Calculations on an O atom (in C6H15O3Si; bonded to C and Si; accepting an H bond from O) of the adsorbed product of the step O-H* + Si(OEt)4 → O-Si(OEt)3* + EtOH on amorphous SiO2 with 4.1 OH per nm² (coverage 0.69 per nm²) with r2SCAN+rVV10 (remark: one small patch, and a learned potential made the glass; the surface is metastable, as it has a lower form; the product may have lower forms) yield a bond distance R(O–C) of 1.45 Å, a bond distance R(O–Si) of 1.64 Å, a H-to-acceptor distance in the hydrogen bond received from oxygen of 1.75 Å and a height along the surface normal, measured from the adsorbate-free slab's topmost heavy atom of 0.7 Å. Calculations on an O atom (in CO; bonded to C) of the adsorbed product of the step Ni(CO)4 → Ni(CO)3* + CO* on bare (0001)-oriented ruthenium surface (surface coverage 0.99 nm⁻²) with r2SCAN+rVV10 (remark: the product may have lower forms) yield a bond distance R(O–C) of 1.15 Å and a height along the surface normal, measured from the adsorbate-free slab's topmost heavy atom of 3.2 Å. With r2SCAN+rVV10, we obtain for an O atom (in C6MoO6; bonded to C, and to Si of the surface) of reacted Mo(CO)6 (turned into C6H2MoNO6 (with NH2 from the slab, on Si)) on amorphous Si₃N₄ (NH₂: 4.3 nm⁻², NH: 4.3 nm⁻²) (surface coverage 0.86 nm⁻²) (remark: one small patch, and a learned potential made the glass; the surface is metastable, as it has a lower form; other products may be lower) a bond distance R(O–C) of 1.34 Å, an O–Si(surf) bond length of 1.67 Å and a height along the surface normal, measured from the adsorbate-free slab's topmost heavy atom of -0.9 Å.